Crystal	Space group	Method	Remark	Result
Bi₃Y₆SbSe₂	C2/m	r2SCAN+rVV10	-	DOS at the Fermi level (SOC included) 0.32 per eV per atom
OsAg₃Br₈	C222	r2SCAN+rVV10	-	DOS at the Fermi level (SOC included) 0.41 per eV per atom
Ir₅AgS₈	F4̄3m	r2SCAN	-	DOS at the Fermi level (SOC included) 0.42 per eV per atom
Ir₄RuMn	Pmmm	r2SCAN	-	DOS at the Fermi level (SOC included) 0.86 per eV per atom; E_coh with spin-orbit coupling 5.96 eV per atom
PtRhCa₂N	P4/mmm	r2SCAN	-	DOS at the Fermi level (SOC included) 0.43 per eV per atom; E_coh with spin-orbit coupling 4.60 eV per atom
Au₄Ag₃Pt₂	C2/m	r2SCAN	-	DOS at the Fermi level (SOC included) 0.29 per eV per atom
Ta₄BSe₅	C2/m	r2SCAN	-	DOS at the Fermi level (SOC included) 0.21 per eV per atom
Sn₆Ru₄Sc	I4̄2m	r2SCAN	-	DOS at the Fermi level (SOC included) 0.66 per eV per atom
PtNi₆Y₁₂	Im3̄	r2SCAN	-	DOS at the Fermi level (SOC included) 1.02 per eV per atom; E_coh with spin-orbit coupling 4.64 eV per atom
Pt₄Pd₃Ni	C2/m	r2SCAN	-	DOS at the Fermi level (SOC included) 1.26 per eV per atom
Bi₄Y₅As	I4/mmm	r2SCAN+rVV10	-	DOS at the Fermi level (SOC included) 0.15 per eV per atom
Ta4NbIr5	P4/mmm	r2SCAN	-	DOS at the Fermi level (SOC included) 0.72 per eV per atom; E_coh with spin-orbit coupling 7.48 eV per atom
IrNiZr₂	Amm2	r2SCAN	-	DOS at the Fermi level (SOC included) 0.76 per eV per atom; E_coh with spin-orbit coupling 6.24 eV per atom
Pt₃PdLa₂Ge₄	P4̄m2	r2SCAN	-	DOS at the Fermi level (SOC included) 0.51 per eV per atom
Rh₃MgLa₂Sb₄	P4̄m2	r2SCAN	-	DOS at the Fermi level (SOC included) 0.38 per eV per atom
AuIrV₆	Pm3̄	r2SCAN	-	DOS at the Fermi level (SOC included) 1.08 per eV per atom
Ca2Pt3Zn4In	P-4m2	r2SCAN	-	DOS at the Fermi level (SOC included) 0.33 per eV per atom
Sn₂Ba₂Sb₃	C2/m	r2SCAN+rVV10	-	DOS at the Fermi level (SOC included) 0.21 per eV per atom
AlPt₂TiSr	I4̄m2	r2SCAN	-	DOS at the Fermi level (SOC included) 0.88 per eV per atom
Sn₂In₂Mg₃	C2/m	r2SCAN	-	DOS at the Fermi level (SOC included) 0.32 per eV per atom
Bi₂PtY₆	P6̄2m	r2SCAN+rVV10	-	DOS at the Fermi level (SOC included) 0.56 per eV per atom
Nd2Bi	I4/mmm	r2SCAN+rVV10	4f levels left out	DOS at the Fermi level (SOC included) 0.80 per eV per atom
WCr2Ni9	P4/mmm	r2SCAN	-	DOS at the Fermi level (SOC included) 0.82 per eV per atom; E_coh with spin-orbit coupling 4.62 eV per atom
Sn₂La₆CN	Fm3̄m	r2SCAN	-	DOS at the Fermi level (SOC included) 0.56 per eV per atom